Simulation summary

With r²SCAN, we obtain for cubic CdTe (uniaxial strain ε = +1.6% along [001]) an elastic strain energy of 0.685 meV/atom and a uniaxial stress σ (positive in tension) of 0.395 GPa.
With r²SCAN, we obtain for BaAu4Bi2 in No. 166 a DOS within ~0.2 eV of EF of 0.302 states/eV per atom.
Calculations on YMg3Si2 in No. 191 (under 1 GPa) with GGA-PBE yield a DOS within ~0.2 eV of EF of 0.470 states/eV per atom.
With SCAN, we obtain for GeSi3O8 in No. 12 ((001) biaxial strain, ε = +1%) a hole effective mass (harmonic mean over directions) of 1.276 m_0.